Computed values

Q: What does r2SCAN meta-GGA give for TaZr₂ [Cmmm, #65] (lattice fixed to that of TaNb₂)?
A: The density of states within about 0.2 eV of the Fermi energy is 1.431 states/eV per atom, the direction-averaged ωp is 6.867 eV and the product of resistivity and electron mean free path, averaged over directions is 5.314 10⁻¹⁶ Ω m².

Task: estimate the r2SCAN+SOC result for MoV₂ [I4/mmm, #139].
Answer: density of states within about 0.2 eV of the Fermi energy 1.174 states/eV per atom and mean carrier speed at the Fermi energy 3.993 10⁵ m/s